DFT results

We ran GGA-PBEsol on Hf2NiCu3Al2 (P3m1, trigonal) and found that its lowest zone-centre optic mode frequency (negative when imaginary) is 102.7 cm^-1.
When Ir2Cu3Al3 (P3m1, trigonal) is calculated with GGA-PBEsol, the lowest zone-centre optic mode frequency (negative when imaginary) is 47.16 cm^-1.